Calculated properties

## free-standing (100) slab of polar orthorhombic (Pca21) HfO₂ with 3 cation layers, polar axis c, bare
r2SCAN+rVV10 results
remark: not checked against measurements; it may have no barrier to the lower form; only metastable
σ_surf along the 5.01 Å cell vector (tension-positive convention): -2.85 N/m
surface stress perpendicular to the 5.01 Å cell edge (tensile positive): 0.79 N/m
absolute value of the shear surface stress τ_xy with x parallel to the 5.01 Å lattice vector: 0.01 N/m